Compound, Space group, Theory, Result
Pd12InSn2, #87, WC, DOS within ~0.4 eV of E_F 0.616 states/eV per atom
MgCdScN, #160, DFT-PBEsol, DOS within ~0.4 eV of E_F 0.581 states/eV per atom; Voigt–Reuss–Hill shear modulus 28.98 GPa; isotropic Young's modulus in the Voigt–Reuss–Hill (VRH) scheme 76.72 GPa; Γ-point frequency of the computational cell's topmost phonon branch 537.7 cm⁻¹; energy relative to the ordered P2/m structure -176.6 meV per atom; Voigt-Reuss-Hill Poisson ratio ν_VRH 0.324